Simulation summary

| crystal | case | functional | remark | result |
|---|---|---|---|---|
| α-cristobalite SiO2(101) with 4.9 single silanols per nm² | reaction O-Hf(C5H5)(NMe2)2* + O → O-HfO(C5H5)(NMe2)* + NMe2 (ligand's substitution by a radical; following O-H* + HfCp(NMe2)3 → O-Hf(C5H5)(NMe2)2* + HNMe2; the grafted Hf is bonded to one O of the surface), 1.63 nm² cell | r²SCAN+rVV10 | not checked against measurements | reaction energy with reactants and products at infinite separation -2.47 eV |
| Si(111), with one H on each top Si atom | etch step (*Si)3SiI + I2(g) → (*Si)2SiI2 + *SiI (I2 breaking the Si-Si back bond), 1.15 nm² cell | r²SCAN+rVV10 | not checked against measurements; a ligand bridges two atoms, which the equation doesn't show; other bonds change too | ΔE_rxn from isolated reactants to product 2.11 eV |
| reaction H2O* + O* → 2 OH* on Si-terminated Mo3Si(110) precovered with 11.8 O per nm² | 1.35 nm² cell | RPBE//rev-vdW-DF2 | not checked against measurements; the surface itself rearranges; an adsorbed state may be short-lived; the layer has a lower arrangement that the search missed | reaction energy with each species adsorbed separately -1.31 eV |
| the reaction SiI2CH3* → SiICH3* + I* on Si-terminated ZrSi2(021) (axes c < a < b) | - | optB88-vdW//rev-vdW-DF2 | not checked against measurements | reaction energy with each species adsorbed separately -0.74 eV |
| the reaction CCHCHCC* → CHCHC* + C2* on Al/Cu-terminated η2-CuAl(001) (axes b < c < a) | - | rev-vdW-DF2 | not checked against measurements | reaction energy with each species adsorbed separately 1.23 eV |
| dissociation of adsorbed NH2 into NH* and H* on Al-terminated Ni2Al3(10-11) | - | optB88-vdW//rev-vdW-DF2 | not checked against measurements | reaction energy with each species adsorbed separately -0.14 eV |
| (2×1)-reconstructed Si0.5Ge0.5(100) surface with each dimer atom terminated by one chlorine atom | etch step (*Ge)(*Si)GeCl2 + H(g) → (*Si)GeHCl2 + *Ge• (H• breaking the Ge-Ge back bond; once the site has reacted with 1 Cl2), at a site with one Ge that starts bonded to Cl at 2.18, Cl at 2.27, Si at 2.44 and Ge at 2.52 Å, whose 2.52 Å bond breaks, 1.22 nm² cell | HSE06-D3(BJ)//r²SCAN+rVV10 | not checked against measurements; includes the strain of a crowded layer; one random arrangement of the alloy; other bonds change too | ΔE_rxn from isolated reactants to product -1.76 eV |
| reaction Ti(N(CH3)2)2(NH2)(Cp)* → Ti(HN(CH3)2)(N(CH3)2)Cp(NH)* on N/Ti-terminated TiN(100) | - | RPBE//rev-vdW-DF2 | this method puts whole depositions too far uphill | reaction energy with each species adsorbed separately 0.27 eV |
| surface reaction PtF6(ads) + Zn(ads) → PtF5(ads) + ZnF(ads) on Pt(111) | - | r²SCAN+rVV10//rev-vdW-DF2 | this method puts whole depositions too far uphill | reaction energy with each species adsorbed separately -1.53 eV |
| Ge(110), with one H on each top Ge atom | etch step (*Ge)(*GeH)2GeH + Br(g) → (*Ge)(*GeH)2Ge• + HBr(g) (Br• taking H), 1.36 nm² cell | rev-vdW-DF2//r²SCAN+rVV10 | not checked against measurements; other bonds change too; without the halogen atom's spin-orbit coupling | ΔE_rxn with reactants and products at infinite separation -0.94 eV; energy of reaction from infinitely separated reactants to surface-bound products prior to desorption -1.24 eV |
| reaction Ti(N(CH3)2)2Cl2* → Ti(N(CH3)2)Cl2* + N(CH3)2* on Si-terminated C49-TiSi2(021) (axes a < c < b) | - | RPBE//rev-vdW-DF2 | this method puts whole depositions too far uphill | reaction energy with each species adsorbed separately -0.53 eV |
| the reaction CHC* → C2* + H* on Si-terminated NbSi2(10-12) precovered with 11.7 Si per nm² | 1.53 nm² cell | r²SCAN+rVV10//rev-vdW-DF2 | not checked against measurements; the surface itself rearranges; the layer rearranges into a lower form than its reference; the layer has a lower arrangement that the search missed | reaction energy with each species adsorbed separately 0.22 eV |
| clean Si(001)-(2×1) under +3.0% biaxial strain | reaction S (adatom) + Si (top layer) → S (top layer) + Si (adatom) (an adatom's exchange into the top layer), 2.51 nm² cell | rev-vdW-DF2//r²SCAN+rVV10 | not checked against measurements; a bare dimer is flat rather than buckled in some state; on this stretched face a flat dimer may be lower | energy change of the reaction 1.08 eV; reaction energy to the product at the most stable site found 0.73 eV |
| the reaction Zr(CH3O)(MeCp)2(CH3)* + H* → Zr(CH3O)(MeCp)2* + CH4* on Al-terminated D023-ZrAl3(110) | - | r²SCAN+rVV10//rev-vdW-DF2 | this method puts whole depositions too far uphill | reaction energy with each species adsorbed separately -0.77 eV |
| dissociation of adsorbed HN(CH3)2 into adsorbed N(CH3)2 and H on the Al/Ru-terminated RuAl(110) surface | - | r²SCAN+rVV10//rev-vdW-DF2 | not checked against measurements; the slab's lower magnetic state isn't used | reaction energy with each species adsorbed separately -0.08 eV |
| surface reaction Rh(CH2CHCH2)3(ads) + O(ads) → Rh(CH2CHCH2)2(CH2CHCH)(ads) + OH(ads) on Rh(100) | - | optB88-vdW//rev-vdW-DF2 | this method puts whole depositions too far uphill; a bond is so stretched that an adsorbate may be little more than its pieces | reaction energy with each species adsorbed separately -0.50 eV |
| GeSe2 in non-crystalline form | reaction Ge-Se + HBr → Ge-Br + H-Se of one molecule with one Ge-Se bond, at one 2.51 Å bond picked as typical, with the attacked Ge bonded to 3 Se and 1 Ge, and the leaving Se to 3 Ge at angles of 105° and 111° to the bond | PBE0-D3(BJ) on r²SCAN+rVV10 geometries | the same calculation in r2SCAN+rVV10 missed its lab check on reaction energies; a learned potential made the glass | reaction energy ΔE referenced to the isolated molecule and the bare glass, negative if favorable -0.04 eV |
| dissociation of adsorbed SiHI3 into SiHI2* and I* on Ni-terminated δ-Ni2Si(100) (lattice parameters b < a < c) bearing 15.3 Si atoms per nm² | 1.05 nm² cell | r²SCAN+rVV10//rev-vdW-DF2 | not checked against measurements | reaction energy with each species adsorbed separately -1.04 eV |
| dissociation of adsorbed N2 into 2 N adatoms on the Si-terminated Mo5Si3(110) surface | - | RPBE//rev-vdW-DF2 | not checked against measurements | reaction energy with each species adsorbed separately -1.05 eV |
| (0001) surface of α-Al2O3, hydroxylated with 15.3 bridging OH per nm² | reaction O-H* + WCl6 → O-WCl5* + HCl (first ligand exchange), 1.37 nm² cell | RPBE//r²SCAN+rVV10 | not checked against measurements; other bonds change too | reaction energy with reactants and products at infinite separation -0.05 eV; net energy change for adsorption plus surface reaction, starting from separated reactants and excluding product desorption 0.17 eV; energy of desorption of the volatile reaction product -0.23 eV |
| bare Al(111) | reaction Cl* + SiH3* → SiH3Cl (ligand's removal by a reducing agent's fragment; following SiH3Cl → SiH3* + Cl*; the grafted Si is bonded to one Al of the surface), 1.10 nm² cell | rev-vdW-DF2//r²SCAN+rVV10 | not checked against measurements; its electronic state is in doubt | energy change of reaction up to the adsorbed products 0.48 eV; desorption energy of the volatile product 0.27 eV |
| TaSi2(10-12) surface reaction TaF5* → TaF4* + F* (Si-terminated slab, 15.7 at./nm² of preadsorbed Si) | 1.53 nm² cell | optB88-vdW//rev-vdW-DF2 | this method puts whole depositions too far uphill; the surface itself rearranges; the layer rearranges into a lower form than its reference; an adsorbed state may be short-lived; the layer has a lower arrangement that the search missed; the layer is metastable | reaction energy with each species adsorbed separately -0.02 eV |
| fragmentation of adsorbed Al(CH3)3Cl into Al(CH3)2Cl and CH3 adspecies on Al-terminated NiAl(100) | - | r²SCAN+rVV10//rev-vdW-DF2 | this method puts whole depositions too far uphill; a bond is so stretched that an adsorbate may be little more than its pieces | reaction energy with each species adsorbed separately -0.70 eV |
| surface step AlH(CH3)2I* + Cu* → Al(CH3)2I* + CuH* on the Al/Cu-terminated (101) surface of θ-CuAl2 | - | r²SCAN+rVV10//rev-vdW-DF2 | this method puts whole depositions too far uphill; a bond is so stretched that an adsorbate may be little more than its pieces; an adsorbate has partly split | reaction energy with each species adsorbed separately 0.27 eV |
| dissociation of adsorbed Si3H8 into SiH3SiHSiH3* and H* on Si-terminated MoSi2(112) (tetragonal phase) bearing 4.0 N(CH3)2 per nm² | 1.24 nm² cell | optB88-vdW//rev-vdW-DF2 | not checked against measurements | reaction energy with each species adsorbed separately -0.07 eV |
| clean, fully strained Si0.5Ge0.5(001)-2×1, lattice-matched in plane to Si (strain −2.0%) | reaction S (adatom) + Si (top layer) → S (top layer) + Si (adatom) (an adatom's exchange into the top layer), 2.36 nm² cell | rev-vdW-DF2//r²SCAN+rVV10 | not checked against measurements; one random arrangement of the alloy | energy change of the reaction 0.33 eV |
| reaction Ir(PF3)* → Ir* + PF3* on Si-terminated IrSi(011) (axes b < a < c) precovered with 10.2 P per nm² | 1.57 nm² cell | optB88-vdW//rev-vdW-DF2 | this method puts whole depositions too far uphill; the surface itself rearranges; the layer rearranges into a higher form than its reference, and a lower one may exist; an adsorbed state may be short-lived | reaction energy with each species adsorbed separately 1.17 eV |
| otherwise clean Si(001)-2×1 with one C atom occupying the closest equivalent top site that is not bonded to the site | reaction SiH3* → SiH2* + H* (decomposition of an adsorbed fragment; the group's H moves to a surface Si atom that is three or more bonds from its site) at the two atoms of one dimer (Si-SiH3 and Si-H), 2.36 nm² cell | RPBE//r²SCAN+rVV10 | not checked against measurements; a bare dimer is flat rather than buckled in some state | energy change of the reaction 0.75 eV; reaction energy to the product at the most stable site found -0.61 eV |
| reaction (Cp)* → cyclo[CCHCHCHCH]* + H* on Ir(211) precovered with 5.5 O per nm² | 1.09 nm² cell | rev-vdW-DF2 | not checked against measurements | reaction energy with each species adsorbed separately 0.17 eV |
| GaF3(01-12) with a single extra GaF3 formula unit | ligand transfer F* + SiCl4 → Cl* + SiFCl3, which hands Cl to the added Ga atom (originally bonded to 6 F), 2.01 nm² cell | RPBE//r²SCAN+rVV10 | not checked against measurements; the product has a lower form | ΔE (separated reactants → separated products) -0.45 eV |
| (0001) surface of LaF3 | ligand transfer F* + B(NMe2)3 → NMe2* + BF(NMe2)2, which hands NMe2 to a top La atom (originally bonded to 9 F), 1.33 nm² cell | r²SCAN+rVV10 | not checked against measurements; other bonds change too | ΔE (separated reactants → separated products) 1.18 eV; energy change from the separated reactants to the products as adsorbed, desorption not included 0.69 eV; energy to desorb the gaseous product 0.49 eV |
| Ru(10-10) with its terrace covered by 1.1 F per nm² | etch step *RuO2 + *F → RuO2F(g) (the Ru is an adatom, and takes F from the terrace), 0.92 nm² cell | rev-vdW-DF2//r²SCAN+rVV10 | not checked against measurements; its electronic state is in doubt; r2SCAN+rVV10's magnetism here may be an artefact | ΔE to the adsorbed final state, prior to desorption 0.48 eV |